Relaxed structures from a DFT study of an adlayer of Me-amd on Co/Si-terminated CoSi2(110)

They can include metastable forms and reference structures, such as a clean host or a free molecule. Learned potentials proposed many of the starting structures, and made any amorphous part.

A slab (C28Co40H63N14Si80), relaxed in rev-vdW-DF2 with the first 72 atoms held:
225
Lattice="13.1029 0 0 -4.3676 12.3535 0 0 0 25" pbc="T T F"
Co 0 0 6
Co 6.551 0 6
Si 2.184 0.772 6
Si 8.735 0.772 6
Si 0 2.316 6
Si 6.551 2.316 6
Co 2.184 3.088 6
Co 8.735 3.088 6
Si 4.368 3.861 6
Si 10.919 3.861 6
Si 2.184 5.405 6
Si 8.735 5.405 6
Co -2.184 6.177 6
Co 4.368 6.177 6
Si 0 6.949 6
Si 6.551 6.949 6
Si -2.184 8.493 6
Si 4.368 8.493 6
Co 0 9.265 6
Co 6.552 9.265 6
Si 2.184 10.037 6
Si 8.735 10.037 6
Si 0 11.581 6
Si 6.551 11.581 6
Co 3.276 0 7.891
Co 9.827 0 7.891
Si 5.46 0.772 7.891
Si 12.011 0.772 7.891
Si 3.276 2.316 7.891
Si 9.827 2.316 7.891
Co -1.092 3.088 7.891
Co 5.459 3.088 7.891
Si 1.092 3.861 7.891
Si 7.643 3.861 7.891
Si -1.092 5.405 7.891
Si 5.46 5.405 7.891
Co 1.092 6.177 7.891
Co 7.643 6.177 7.891
Si 3.276 6.949 7.891
Si 9.827 6.949 7.891
Si 1.092 8.493 7.891
Si 7.643 8.493 7.891
Co -3.276 9.265 7.891
Co 3.276 9.265 7.891
Si -1.092 10.037 7.891
Si 5.46 10.037 7.891
Si -3.276 11.581 7.891
Si 3.276 11.581 7.891
Co 0 0 9.783
Co 6.551 0 9.783
Si 2.184 0.772 9.783
Si 8.735 0.772 9.783
Si 0 2.316 9.783
Si 6.551 2.316 9.783
Co 2.184 3.088 9.783
Co 8.735 3.088 9.783
Si 4.368 3.861 9.783
Si 10.919 3.861 9.783
Si 2.184 5.405 9.783
Si 8.735 5.405 9.783
Co -2.184 6.177 9.783
Co 4.368 6.177 9.783
Si 0 6.949 9.783
Si 6.551 6.949 9.783
Si -2.184 8.493 9.783
Si 4.368 8.493 9.783
Co 0 9.265 9.783
Co 6.552 9.265 9.783
Si 2.184 10.037 9.783
Si 8.735 10.037 9.783
Si 0 11.581 9.783
Si 6.551 11.581 9.783
Co 9.862 0.009 11.556
Si 9.831 2.307 11.641
Si 7.633 3.855 11.626
Si 3.255 6.948 11.643
Co 3.291 0.014 11.733
Si 12.06 0.723 11.723
Si 5.5 0.779 11.668
Si 3.259 2.336 11.729
Co -1.069 3.066 11.69
Co 5.433 3.127 11.736
Si 1.131 3.816 11.683
Si -1.117 5.415 11.666
Si 5.398 5.443 11.719
Co 1.046 6.158 11.718
Co 7.575 6.23 11.734
Si 9.796 6.93 11.652
Si 1.057 8.486 11.707
Si 7.585 8.553 11.743
Co 3.228 9.286 11.709
Si -1.083 10.018 11.676
Si 5.468 10.074 11.657
Si -3.285 11.606 11.737
Si 3.298 11.619 11.668
Co 9.799 9.28 11.752
Si 8.734 5.292 13.325
Si -2.099 8.333 13.328
Si 4.439 8.463 13.337
Si 0.157 11.466 13.334
Si 8.856 0.743 13.447
Si 0.114 2.283 13.416
Si 6.688 2.288 13.36
Si 10.903 3.889 13.382
Si 2.264 5.316 13.351
Si -0.07 6.929 13.534
Si 2.172 10.13 13.548
Si 6.514 11.688 13.509
Co 6.655 0.059 13.586
Si 2.214 0.728 13.608
Co 8.763 3.056 13.562
Si 4.368 3.871 13.616
Co 4.268 6.226 13.623
Si 6.441 7.005 13.573
Co 6.43 9.393 13.642
Si 8.626 10.052 13.564
Co 0.044 0.021 13.722
Co 2.21 3.084 13.716
Co 10.817 6.099 13.667
Co -0.02 9.214 13.659
H 11.243 1.455 14.905
H -0.227 4.585 15.038
N 10.336 3.331 15.061
H 2.397 8.019 15.132
H 4.505 1.278 15.194
H 6.679 4.262 15.28
N 0.24 6.589 15.317
H 8.682 6.978 15.288
N 8.897 9.469 15.316
N 2.596 10.045 15.326
H -2.301 10.267 15.331
N 2.699 0.243 15.355
N 4.726 3.544 15.418
N 6.63 6.696 15.376
N 4.388 6.32 15.606
H -2.362 8.535 15.551
N 6.657 9.599 15.624
N 2.76 12.312 15.556
C 10.845 2.119 15.68
N 2.497 3.049 15.718
N 10.58 5.567 15.677
N -0.001 8.833 15.701
H 0.344 11.993 15.738
N -3.923 12.345 15.711
C 4.051 0.507 15.824
H 7.85 1.883 15.809
H 1.296 4.872 15.848
C 0.271 5.224 15.779
C 2.814 8.736 15.845
C -2.871 9.469 15.818
H 2.353 6.354 15.943
H 3.882 8.519 15.937
H 4.875 10.573 15.885
C 6.015 3.814 16.026
C 10.234 4.341 15.999
C 7.923 6.571 15.966
H 0.48 2.768 16.148
H 8.158 5.51 16.147
C 2.768 11.117 16.115
C 1.674 0.016 16.205
H 10.078 1.563 16.232
C 3.703 3.225 16.233
C 5.551 6.55 16.171
C 0.197 7.617 16.183
C 7.853 9.468 16.157
H 7.165 12.198 16.225
H -0.713 10.678 16.292
C 7.58 1.016 16.43
H 11.66 2.388 16.364
H 6.479 2.898 16.375
C 3.262 6.171 16.504
C 5.625 10.08 16.509
H -1.942 7.354 16.588
C 12.496 0.016 16.709
C 1.427 2.845 16.687
H -0.237 5.086 16.742
C -0.183 9.842 16.727
H 2.339 8.592 16.816
H 4.075 0.841 16.867
H 5.932 4.48 16.89
H 3.199 5.158 16.91
C 10.686 6.42 16.857
H 7.989 7.111 16.91
H -2.822 9.588 16.905
H 8.48 0.724 17
H 5.139 9.284 17.095
H 0.767 10.211 17.138
H 12.465 0.985 17.24
H 6.814 1.304 17.176
H 6 10.824 17.235
H 1.557 1.933 17.266
H 9.723 6.656 17.328
H 9.198 3.029 17.36
H 1.359 3.666 17.426
C 9.793 3.948 17.39
H 3.284 6.861 17.361
H 8.267 11.623 17.492
H -1.809 5.932 17.635
H -0.784 9.48 17.58
C 2.945 10.982 17.615
C 3.985 3.046 17.717
C 5.663 6.62 17.684
C 0.413 7.374 17.668
C 8.021 9.253 17.654
C -2.444 12.116 17.685
H 4.981 2.614 17.875
H 9.186 4.734 17.857
H 0.837 6.383 17.858
H 8.883 8.611 17.873
H 3.936 11.328 17.939
H -1.384 12.168 17.948
H 6.688 6.501 18.046
H 2.826 9.955 17.971
H -2.798 11.115 17.963
H 10.655 3.766 18.058
H 5.275 7.581 18.064
H 1.102 8.12 18.087
H 7.125 8.77 18.058
H 2.208 11.617 18.133
H 3.249 2.389 18.19
H 5.059 5.838 18.161
H -0.516 7.463 18.249
H 8.16 10.171 18.24
H 1.377 0.464 18.331
H 3.961 3.999 18.27

A slab (C28Co40H63N14Si80), relaxed in rev-vdW-DF2 with the first 72 atoms held:
225
Lattice="13.1029 0 0 -4.3676 12.3535 0 0 0 25" pbc="T T F"
Co 0 0 6
Co 6.551 0 6
Si 2.184 0.772 6
Si 8.735 0.772 6
Si 0 2.316 6
Si 6.551 2.316 6
Co 2.184 3.088 6
Co 8.735 3.088 6
Si 4.368 3.861 6
Si 10.919 3.861 6
Si 2.184 5.405 6
Si 8.735 5.405 6
Co -2.184 6.177 6
Co 4.368 6.177 6
Si 0 6.949 6
Si 6.551 6.949 6
Si -2.184 8.493 6
Si 4.368 8.493 6
Co 0 9.265 6
Co 6.552 9.265 6
Si 2.184 10.037 6
Si 8.735 10.037 6
Si 0 11.581 6
Si 6.551 11.581 6
Co 3.276 0 7.891
Co 9.827 0 7.891
Si 5.46 0.772 7.891
Si 12.011 0.772 7.891
Si 3.276 2.316 7.891
Si 9.827 2.316 7.891
Co -1.092 3.088 7.891
Co 5.459 3.088 7.891
Si 1.092 3.861 7.891
Si 7.643 3.861 7.891
Si -1.092 5.405 7.891
Si 5.46 5.405 7.891
Co 1.092 6.177 7.891
Co 7.643 6.177 7.891
Si 3.276 6.949 7.891
Si 9.827 6.949 7.891
Si 1.092 8.493 7.891
Si 7.643 8.493 7.891
Co -3.276 9.265 7.891
Co 3.276 9.265 7.891
Si -1.092 10.037 7.891
Si 5.46 10.037 7.891
Si -3.276 11.581 7.891
Si 3.276 11.581 7.891
Co 0 0 9.783
Co 6.551 0 9.783
Si 2.184 0.772 9.783
Si 8.735 0.772 9.783
Si 0 2.316 9.783
Si 6.551 2.316 9.783
Co 2.184 3.088 9.783
Co 8.735 3.088 9.783
Si 4.368 3.861 9.783
Si 10.919 3.861 9.783
Si 2.184 5.405 9.783
Si 8.735 5.405 9.783
Co -2.184 6.177 9.783
Co 4.368 6.177 9.783
Si 0 6.949 9.783
Si 6.551 6.949 9.783
Si -2.184 8.493 9.783
Si 4.368 8.493 9.783
Co 0 9.265 9.783
Co 6.552 9.265 9.783
Si 2.184 10.037 9.783
Si 8.735 10.037 9.783
Si 0 11.581 9.783
Si 6.551 11.581 9.783
Co 9.824 9.216 11.532
Si 5.414 0.776 11.605
Si 11.974 0.813 11.562
Si -3.245 11.518 11.608
Si 3.314 11.579 11.568
Si 3.214 2.304 11.741
Si 9.794 2.345 11.712
Co 5.375 3.126 11.725
Si 1.108 3.844 11.718
Si 7.638 3.841 11.672
Si -1.095 5.427 11.678
Si 5.452 5.43 11.68
Co 7.699 6.135 11.729
Co 1.149 6.185 11.738
Si 9.882 6.915 11.717
Si 3.322 6.962 11.705
Si 7.654 8.496 11.666
Si 1.067 8.567 11.714
Si -1.088 10.013 11.692
Si 5.501 10.009 11.696
Co 5.506 12.33 11.723
Co 11.987 3.139 11.768
Co 3.237 9.305 11.77
Co -1.096 12.332 11.837
Si 0.089 2.114 13.325
Si 6.592 2.201 13.319
Si -0.098 7.076 13.317
Co 8.62 12.251 13.32
Si 8.634 0.766 13.393
Si 6.553 6.98 13.386
Si 4.465 8.532 13.432
Si 8.808 9.967 13.433
Co 2.219 12.327 13.356
Si 2.264 5.273 13.487
Si -2.309 8.575 13.477
Co 8.635 3.063 13.629
Si 10.8 3.87 13.609
Si 4.333 3.978 13.567
Si 8.852 5.398 13.585
Co 4.457 6.275 13.632
Si 6.514 11.457 13.571
Si 2.058 0.638 13.652
Co 2.135 2.982 13.719
Co -2.089 6.222 13.653
Co 6.642 9.179 13.692
Co -0.117 9.306 13.667
Si 2.058 10.085 13.703
Si 0.095 11.659 13.694
H 2.344 7.557 14.775
H 10.34 1.242 15.202
N 1.842 5.609 15.219
H 12.988 0.006 15.325
H 5.407 1.947 15.315
H -0.121 3.791 15.285
H 6.858 4.826 15.325
N 10.97 3.431 15.396
N 4.725 3.887 15.364
N 8.658 5.824 15.376
N 6.22 11.585 15.398
N -2.396 12.232 15.417
H 4.186 10.468 15.477
N 8.755 2.904 15.608
N 4.611 6.16 15.62
N -2.212 6.263 15.619
C 1.835 6.997 15.564
N -0.026 9.324 15.63
N 6.988 9.453 15.615
N 2.235 9.783 15.558
N -0.128 12.093 15.582
H 3.721 2.104 15.743
H 0.815 7.362 15.658
H 7.302 1.481 15.846
N 1.941 3.406 15.818
H 8.309 7.884 15.757
H 1.909 12.323 15.774
H -0.524 2.181 15.905
C 4.7 2.557 15.893
C -0.818 3.246 15.92
H 5.011 8.177 15.905
C 10.362 0.506 16.008
C 7.444 5.422 16.032
H -0.253 5.75 15.974
H -1.846 8.334 16.003
C -3.698 11.973 16.01
H -1.916 10.055 16.118
H 9.236 10.893 16.136
C 9.904 3.172 16.188
C 1.854 4.674 16.176
C 4.671 4.963 16.176
C 9.705 6.121 16.168
C 3.429 10.254 16.24
C 6.624 10.584 16.189
C -1.306 12.091 16.184
H 6.867 6.289 16.347
C 1.119 9.469 16.273
C 7.716 2.316 16.421
C 7.854 8.618 16.419
C -1.276 9.199 16.358
C 1.035 12.24 16.436
H 9.402 0.533 16.547
C -1.095 6.145 16.536
H 2.375 7.202 16.486
C 4.793 7.293 16.509
H 1.797 1.504 16.586
H 6.904 3.017 16.63
H 11.175 0.773 16.704
H 3.252 11.19 16.804
H 4.985 2.527 16.948
H 7.658 4.797 16.909
H 8.669 9.194 16.897
H 3.851 9.523 16.942
H 0.524 0.134 16.977
C 1.842 2.511 16.958
H -0.704 3.602 16.951
H -0.794 7.09 17.008
H 5.337 0.764 17.086
H 3.91 7.5 17.137
H 1.178 11.387 17.1
H 5.624 7.156 17.221
H 7.312 8.106 17.231
H 8.072 1.914 17.384
H -1.315 5.452 17.36
H -1.158 9.148 17.454
H 2.711 2.587 17.637
H 0.949 2.688 17.582
C 1.65 5.067 17.626
C 10.068 3.115 17.695
C 4.809 4.801 17.675
C 9.521 6.372 17.651
C 6.66 10.769 17.687
C -1.376 12.002 17.691
H 1.741 6.143 17.795
C 1.243 9.178 17.761
H 8.469 6.482 17.927
H 10.045 7.302 17.919
H 10.919 3.714 18.037
H 4.341 3.883 18.045
H 0.644 4.77 17.957
H 5.869 4.767 17.974
H 0.756 8.22 17.997
H 7.6 11.233 18.034
H 5.835 11.415 18.014
H 3.285 0.608 18.144
H 10.235 2.091 18.064
H 2.293 9.106 18.063
H -0.679 11.246 18.065
H -2.376 11.744 18.053
H 9.167 3.496 18.193
H 4.351 5.643 18.206
H 6.563 9.803 18.197
H 2.351 4.555 18.291
H 9.946 5.58 18.28
H 0.777 9.937 18.407

A slab (C32Co40H72N16Si80), relaxed in rev-vdW-DF2 with the first 72 atoms held:
240
Lattice="13.1029 0 0 -4.3676 12.3535 0 0 0 25" pbc="T T F"
Co 0 0 6
Co 6.551 0 6
Si 2.184 0.772 6
Si 8.735 0.772 6
Si 0 2.316 6
Si 6.551 2.316 6
Co 2.184 3.088 6
Co 8.735 3.088 6
Si 4.368 3.861 6
Si 10.919 3.861 6
Si 2.184 5.405 6
Si 8.735 5.405 6
Co -2.184 6.177 6
Co 4.368 6.177 6
Si 0 6.949 6
Si 6.551 6.949 6
Si -2.184 8.493 6
Si 4.368 8.493 6
Co 0 9.265 6
Co 6.552 9.265 6
Si 2.184 10.037 6
Si 8.735 10.037 6
Si 0 11.581 6
Si 6.551 11.581 6
Co 3.276 0 7.891
Co 9.827 0 7.891
Si 5.46 0.772 7.891
Si 12.011 0.772 7.891
Si 3.276 2.316 7.891
Si 9.827 2.316 7.891
Co -1.092 3.088 7.891
Co 5.459 3.088 7.891
Si 1.092 3.861 7.891
Si 7.643 3.861 7.891
Si -1.092 5.405 7.891
Si 5.46 5.405 7.891
Co 1.092 6.177 7.891
Co 7.643 6.177 7.891
Si 3.276 6.949 7.891
Si 9.827 6.949 7.891
Si 1.092 8.493 7.891
Si 7.643 8.493 7.891
Co -3.276 9.265 7.891
Co 3.276 9.265 7.891
Si -1.092 10.037 7.891
Si 5.46 10.037 7.891
Si -3.276 11.581 7.891
Si 3.276 11.581 7.891
Co 0 0 9.783
Co 6.551 0 9.783
Si 2.184 0.772 9.783
Si 8.735 0.772 9.783
Si 0 2.316 9.783
Si 6.551 2.316 9.783
Co 2.184 3.088 9.783
Co 8.735 3.088 9.783
Si 4.368 3.861 9.783
Si 10.919 3.861 9.783
Si 2.184 5.405 9.783
Si 8.735 5.405 9.783
Co -2.184 6.177 9.783
Co 4.368 6.177 9.783
Si 0 6.949 9.783
Si 6.551 6.949 9.783
Si -2.184 8.493 9.783
Si 4.368 8.493 9.783
Co 0 9.265 9.783
Co 6.552 9.265 9.783
Si 2.184 10.037 9.783
Si 8.735 10.037 9.783
Si 0 11.581 9.783
Si 6.551 11.581 9.783
Si 5.461 0.772 11.643
Si 12.011 0.769 11.643
Si 1.091 3.858 11.643
Si 7.645 3.86 11.644
Si 3.275 6.946 11.643
Si 9.829 6.949 11.643
Si -1.09 10.037 11.644
Si 5.459 10.034 11.643
Co 3.254 0.026 11.711
Co 9.794 0.01 11.711
Si 3.245 2.337 11.707
Si 9.796 2.337 11.707
Co 5.437 3.114 11.711
Co 11.978 3.099 11.711
Si -1.122 5.426 11.707
Si 5.429 5.425 11.706
Co 1.059 6.187 11.711
Co 7.622 6.202 11.711
Si 1.061 8.514 11.707
Si 7.612 8.513 11.707
Co 3.243 9.276 11.711
Co 9.805 9.291 11.711
Si -3.307 11.602 11.706
Si 3.245 11.602 11.707
Si 0.112 2.247 13.311
Si 6.651 2.232 13.312
Si 2.296 5.336 13.311
Si 8.835 5.32 13.312
Si -2.084 8.409 13.312
Si 4.479 8.424 13.311
Si 0.1 11.497 13.312
Si 6.664 11.512 13.311
Si 2.101 0.756 13.517
Si 8.72 0.853 13.516
Si 4.285 3.845 13.517
Si 10.903 3.942 13.516
Si 6.469 6.933 13.517
Si -0.016 7.03 13.516
Si 8.653 10.021 13.517
Si 2.168 10.118 13.516
Co 6.525 0.045 13.642
Co 13.051 0.006 13.641
Co 2.131 3.094 13.641
Co 8.709 3.133 13.641
Co 4.316 6.183 13.641
Co 10.893 6.222 13.641
Co -0.026 9.31 13.642
Co 6.499 9.271 13.641
H 11.136 1.712 15.048
H 0.216 4.801 15.048
H 2.4 7.889 15.049
H 4.584 10.978 15.048
H 4.278 1.278 15.055
H 6.463 4.366 15.054
H 8.646 7.455 15.055
H -2.272 10.541 15.054
N 2.464 0.335 15.267
N 9.236 0.649 15.265
N 4.647 3.425 15.267
N 11.419 3.737 15.265
N 6.831 6.512 15.267
N 0.501 6.826 15.265
N 9.015 9.601 15.267
N 2.684 9.914 15.266
H -0.374 2.125 15.593
H 6.602 2.725 15.597
H 1.808 5.213 15.595
H 8.787 5.815 15.598
H 3.993 8.301 15.594
H -2.134 8.901 15.598
H 6.176 11.39 15.594
H 0.052 11.993 15.598
N 0.255 0.034 15.697
C 3.804 0.535 15.701
C 11.678 2.406 15.695
N 8.784 2.83 15.698
N 2.439 3.122 15.698
C 5.987 3.623 15.7
C 0.758 5.495 15.696
N 10.968 5.918 15.7
N 4.623 6.211 15.697
C 8.171 6.711 15.7
C 2.943 8.583 15.696
N 0.049 9.007 15.698
N 6.807 9.3 15.697
C -2.748 9.799 15.7
C 5.126 11.672 15.696
N 2.233 12.095 15.699
C 1.487 0.121 16.156
C 9.112 1.639 16.156
C 3.671 3.21 16.157
C 11.296 4.727 16.156
C 5.854 6.298 16.156
C 0.376 7.816 16.156
C 8.038 9.387 16.157
C 2.561 10.904 16.157
H 11.414 0.323 16.318
H 5.68 1.477 16.324
H 0.495 3.411 16.319
H 7.864 4.566 16.322
H 2.678 6.5 16.318
H 10.047 7.654 16.326
H 4.862 9.588 16.318
H -0.871 10.743 16.323
C 12.353 0.003 16.737
C 6.294 0.697 16.741
H 3.836 0.858 16.738
H 11.383 2.265 16.732
C 1.434 3.092 16.738
C 8.478 3.787 16.74
H 6.021 3.946 16.738
H 0.462 5.354 16.733
C 3.617 6.18 16.737
C 10.661 6.873 16.742
H 8.204 7.035 16.738
H 2.648 8.442 16.733
C 5.801 9.269 16.737
C -0.257 9.964 16.74
H -2.714 10.122 16.738
H 4.831 11.531 16.733
H 7.178 1.183 17.158
H 1.269 2.096 17.153
H 9.362 4.273 17.155
H 3.452 5.183 17.151
H -1.558 7.358 17.16
H 5.638 8.273 17.153
H 0.628 10.45 17.156
H 7.82 11.361 17.151
H 5.731 0.253 17.584
H 12.582 0.681 17.581
C 9.425 1.418 17.636
C 3.982 2.989 17.637
H 7.916 3.344 17.583
H 1.663 3.769 17.581
C -1.494 4.504 17.636
C 6.166 6.077 17.636
H 10.098 6.429 17.584
H 3.846 6.857 17.581
C 0.69 7.594 17.636
C 8.35 9.166 17.637
H -0.819 9.521 17.584
H 6.031 9.947 17.581
C 2.874 10.682 17.636
C -2.569 12.253 17.637
H 10.052 0.537 17.8
H 5.021 2.688 17.802
H -0.868 3.623 17.801
H 7.204 5.774 17.801
H 1.316 6.713 17.8
H 9.388 8.867 17.802
H 3.5 9.801 17.801
H -1.532 11.95 17.801
H 3.338 2.202 18.046
H 9.957 2.286 18.044
H 5.521 5.29 18.045
H -0.962 5.371 18.045
H 7.707 8.377 18.045
H 1.222 8.462 18.044
H -3.215 11.466 18.045
H 3.406 11.549 18.044
H 1.619 0.785 18.264
H 8.53 1.298 18.265
H 3.801 3.875 18.265
H 10.713 4.384 18.265
H 5.986 6.962 18.264
H -0.205 7.474 18.266
H 8.166 10.051 18.265
H 1.979 10.562 18.265

A slab (C32Co40H72N16Si80), relaxed in rev-vdW-DF2 with the first 72 atoms held:
240
Lattice="13.1029 0 0 -4.3676 12.3535 0 0 0 25" pbc="T T F"
Co 0 0 6
Co 6.551 0 6
Si 2.184 0.772 6
Si 8.735 0.772 6
Si 0 2.316 6
Si 6.551 2.316 6
Co 2.184 3.088 6
Co 8.735 3.088 6
Si 4.368 3.861 6
Si 10.919 3.861 6
Si 2.184 5.405 6
Si 8.735 5.405 6
Co -2.184 6.177 6
Co 4.368 6.177 6
Si 0 6.949 6
Si 6.551 6.949 6
Si -2.184 8.493 6
Si 4.368 8.493 6
Co 0 9.265 6
Co 6.552 9.265 6
Si 2.184 10.037 6
Si 8.735 10.037 6
Si 0 11.581 6
Si 6.551 11.581 6
Co 3.276 0 7.891
Co 9.827 0 7.891
Si 5.46 0.772 7.891
Si 12.011 0.772 7.891
Si 3.276 2.316 7.891
Si 9.827 2.316 7.891
Co -1.092 3.088 7.891
Co 5.459 3.088 7.891
Si 1.092 3.861 7.891
Si 7.643 3.861 7.891
Si -1.092 5.405 7.891
Si 5.46 5.405 7.891
Co 1.092 6.177 7.891
Co 7.643 6.177 7.891
Si 3.276 6.949 7.891
Si 9.827 6.949 7.891
Si 1.092 8.493 7.891
Si 7.643 8.493 7.891
Co -3.276 9.265 7.891
Co 3.276 9.265 7.891
Si -1.092 10.037 7.891
Si 5.46 10.037 7.891
Si -3.276 11.581 7.891
Si 3.276 11.581 7.891
Co 0 0 9.783
Co 6.551 0 9.783
Si 2.184 0.772 9.783
Si 8.735 0.772 9.783
Si 0 2.316 9.783
Si 6.551 2.316 9.783
Co 2.184 3.088 9.783
Co 8.735 3.088 9.783
Si 4.368 3.861 9.783
Si 10.919 3.861 9.783
Si 2.184 5.405 9.783
Si 8.735 5.405 9.783
Co -2.184 6.177 9.783
Co 4.368 6.177 9.783
Si 0 6.949 9.783
Si 6.551 6.949 9.783
Si -2.184 8.493 9.783
Si 4.368 8.493 9.783
Co 0 9.265 9.783
Co 6.552 9.265 9.783
Si 2.184 10.037 9.783
Si 8.735 10.037 9.783
Si 0 11.581 9.783
Si 6.551 11.581 9.783
Si 5.438 0.77 11.634
Si 12.003 0.789 11.634
Si 1.106 3.846 11.648
Si 7.659 3.848 11.648
Si 9.806 6.947 11.634
Si 3.268 6.965 11.634
Si -1.077 10.025 11.648
Si 5.474 10.022 11.648
Co 3.238 0.011 11.729
Si 3.265 2.33 11.702
Si 9.808 2.318 11.703
Co 5.453 3.123 11.698
Co 11.986 3.116 11.729
Si -1.136 5.436 11.705
Si 5.414 5.432 11.704
Co 1.054 6.168 11.699
Co 7.606 6.188 11.728
Si 1.073 8.494 11.703
Si 7.633 8.507 11.703
Co -3.282 9.3 11.698
Co 3.25 9.293 11.729
Si -3.322 11.608 11.704
Si 3.232 11.612 11.705
Co 5.422 12.344 11.699
Si 6.656 2.221 13.286
Si 0.132 2.279 13.333
Si 2.304 5.33 13.286
Si 8.808 5.288 13.334
Si -2.079 8.398 13.286
Si 4.5 8.456 13.333
Si 0.073 11.465 13.334
Si 6.672 11.507 13.286
Si 2.079 0.772 13.527
Si 8.711 0.795 13.513
Si 4.335 3.868 13.511
Si 10.877 3.954 13.523
Si 6.446 6.949 13.527
Si -0.024 6.972 13.512
Si 8.702 10.045 13.512
Si 2.142 10.13 13.523
Co 13.016 0.045 13.621
Co 6.473 0.06 13.623
Co 2.21 3.089 13.647
Co 8.736 3.059 13.645
Co 4.28 6.222 13.621
Co 10.841 6.237 13.623
Co 0.001 9.236 13.645
Co 6.577 9.265 13.647
H 6.633 4.471 14.81
H 0.162 4.602 14.801
H -2.103 10.649 14.81
H 4.53 10.779 14.801
H 4.251 1.147 15.114
H 11.233 1.772 15.101
H 8.618 7.322 15.114
H 2.498 7.949 15.102
N 9.214 0.424 15.242
N 4.849 3.511 15.24
N 0.478 6.6 15.241
N 9.216 9.688 15.24
N 2.33 0.465 15.315
N 11.242 3.81 15.31
N 6.697 6.641 15.315
N 2.508 9.987 15.31
N 0.114 0.097 15.636
H 6.841 2.923 15.578
C 6.211 3.811 15.572
H 1.692 4.913 15.572
C 0.645 5.214 15.567
N 10.856 6.021 15.638
N 4.482 6.273 15.636
H -1.894 9.1 15.579
C -2.525 9.988 15.572
H 6.06 11.09 15.572
C 5.013 11.391 15.567
N 2.121 12.198 15.638
H -0.35 2.42 15.67
H 8.506 5.671 15.676
H 4.018 8.596 15.669
H -0.229 11.849 15.676
C 3.671 0.487 15.767
C 11.663 2.534 15.759
N 2.676 3.14 15.848
C 8.039 6.663 15.767
C 2.928 8.711 15.759
N 7.043 9.316 15.848
N 8.838 2.593 15.864
N 0.103 8.77 15.863
H 11.225 0.229 16.135
H 5.7 1.677 16.144
H 2.49 6.406 16.135
H 10.067 7.854 16.143
C 1.316 0.234 16.157
C 9.133 1.352 16.206
C 3.942 3.275 16.198
C 11.123 4.84 16.155
C 5.684 6.41 16.157
C 0.397 7.529 16.204
C 8.309 9.451 16.198
C 2.388 11.016 16.155
H 6.304 4.303 16.537
H 0.211 4.959 16.529
H -2.432 10.48 16.537
H 4.579 11.136 16.529
C 12.162 -0.001 16.617
C 6.228 0.869 16.623
C 3.426 6.175 16.617
C 10.596 7.046 16.623
H 0.799 2.742 16.712
H 8.587 4.489 16.74
H 5.167 8.919 16.712
H -0.148 10.666 16.738
H 3.752 0.827 16.799
H 11.366 2.342 16.789
H 8.12 7.003 16.799
H 2.632 8.519 16.789
C 1.805 3.033 17.005
C 8.645 3.442 17.026
C 6.173 9.21 17.005
C -0.09 9.619 17.024
H 7.137 1.281 17.069
H 3.339 5.18 17.06
H -1.598 7.458 17.067
H 7.707 11.356 17.059
H 5.606 0.508 17.46
H 12.292 0.703 17.456
H 9.975 6.685 17.46
H 3.556 6.88 17.456
H 7.713 3.195 17.576
H 1.726 3.991 17.561
H -1.022 9.372 17.575
H 6.094 10.167 17.561
C 1.524 0.055 17.653
C 9.421 0.977 17.656
H 2.168 2.306 17.735
C 4.382 3.127 17.651
C 11.361 4.698 17.651
C 5.891 6.232 17.653
C 0.685 7.154 17.655
H 6.536 8.482 17.735
C 8.749 9.303 17.651
C 2.626 10.874 17.651
H 5.464 3.208 17.776
H 9.448 3.336 17.76
H 0.971 6.107 17.774
H -3.272 9.384 17.776
H 0.714 9.514 17.758
H 5.34 12.283 17.774
H 11.762 3.719 17.931
H 6.947 6.175 17.937
H 3.028 9.895 17.931
H -1.788 12.352 17.936
H 4.091 2.143 18.046
H 5.41 5.31 17.992
H -1.03 5.455 17.992
H 8.458 8.32 18.046
H -3.325 11.487 17.993
H 3.338 11.631 17.992
H 10.251 1.579 18.053
H 1.515 7.756 18.052
H 1.056 0.86 18.235
H 10.448 4.872 18.235
H 5.423 7.036 18.235
H 1.713 11.049 18.235
H 8.566 1.181 18.317
H 3.899 3.864 18.309
H -0.17 7.359 18.316
H 8.266 10.04 18.309
